Computed values

Task: estimate the r2SCAN shifted to the HSE06 gap result for MgSiTeO6 (space group P-31c).
Answer: refractive index at 589 nm (across c) 1.86 and refractive index at 589 nm (along c) 1.75

Q: What does r2SCAN shifted to the HSE06 gap give for BaHCl (space group P4/nmm)?
A: The refractive index at 589 nm (across c) is 1.87 and the refractive index at 589 nm (along c) is 1.86.

Task: estimate the r2SCAN shifted to the HSE06 gap result for Cu2BeSnSe4 (space group I-4).
Answer: refractive index at 589 nm (across c) 4.09 and refractive index at 589 nm (along c) 4.06

Q: What does r2SCAN shifted to the HSE06 gap give for Mg2SnO4 (space group Pbam)?
A: The refractive index at 589 nm (along a) is 1.77, the refractive index at 589 nm (along b) is 1.82 and the refractive index at 589 nm (along c) is 1.82.